Calculated properties

Crystal, System, Method, Remark, Decimal log of the ratio of uptake rates on TiN(100) and on Si3N4 at 150 °C, Decimal log of the ratio of uptake rates on TiN(100) and on Si3N4 at 250 °C, Decimal log of the ratio of uptake rates on TiN(100) and on Si3N4 at 350 °C
uncovered TiN(100) vs. amorphous Si3N4 functionalized with NH2 at 4.3/nm² and NH at 4.3/nm², "initial uptake of tricarbonyl(2,3-dimethylbutadiene)ruthenium after the inhibitor aniline (100 Pa; a full layer wherever it stays), precursor partial pressure 10 Pa", transition-state theory on rev-vdW-DF2//r²SCAN+rVV10 (no better than guessing on published processes), "this method missed its lab check on sticking probabilities; first steps on ideal surfaces, not a film's selectivity; one patch of a glass that a learned potential made; the slab has a lower form; this approach missed its lab check on selectivity; uptake on TiN(100) is rough", -36.1, -29.7, -25.3